HSE06 gives AlNiHfLi in #216 a calculated least direct gap of 1.62 eV, a calculated band gap with spin-orbit coupling of 0.99 eV and a calculated least direct gap with spin-orbit coupling of 1.45 eV.